Computed values

Y₃Rh₉Sn₃Si₂ (P6̄2m, No. 189) by DFT (r2SCAN) => volume 16.9 Å³ per atom
AuF3 (C2/c) by r2SCAN+rVV10 => net magnetic moment 0.00 μB per atom
Al3PS3 (Cc) by r2SCAN+rVV10 => volume 21.3 Å³ per atom
MnTcO₃ (R3, No. 146) by r2SCAN+U => density 5.84 g/cm³